1. GaAl6ScN8 (P3m1), +1.2% uniaxial strain along [0001]: r²SCAN average transverse strain -0.253 %
2. Sn2PSe2 (R-3m), +1.6% uniaxial strain along [11-20]: r2SCAN+D3(BJ) average transverse strain -0.467 %